With PBE, we obtain for ordered Li2Hf0.5Zr0.5O3 [C2, no. 5] (remark: doubtful) a reciprocal of the direction-averaged inverse hole effective mass of 1.257 m₀. Calculations on AuCs2CuO2(0 1 0) [C2/m, no. 12] (8.7-Å-thick slab) with r²SCAN yield an E_vac − E_CBM of 1.38 eV. Calculations on SnGe2 [P-3m1] with r²SCAN yield a DOS within ~0.2 eV of EF of 0.138 states/eV per atom. Calculations on orthorhombic ClNaO4 [Cmcm, no. 63] with SevenNet-0 (machine-learned potential) yield an enthalpy of formation of -0.60 eV/atom. Measurements on ClNaO4 (Cmcm) find a formation enthalpy of -377.8 kJ/mol (orthorhombic, 298 K). With PBEsol, we obtain for the point defect V_Ta^0 in Si2TaTi [R-3m, no. 166] (28-atom supercell) a mean radial displacement of the defect's first coordination shell (positive outward) of -0.496 Å and a largest displacement magnitude among host-lattice atoms of 0.532 Å. With rVV10, we obtain for an isolated sheet of ordered W0.5Mo0.5O3 [Amm2, no. 38] (layer count 1) (remark: doubtful) an ionization energy of 8.67 eV. Calculations on Ir2PdNiSi4 [Pm] with PBEsol yield a volume of 13.7 A^3/atom. Calculations on Pd(3 1 1) (10.5-Å-thick slab) with PBEsol yield a calculated band gap of 0.00 eV. As measured, bulk Pd (Fm-3m) has a band gap of 0 eV (a metal, no gap).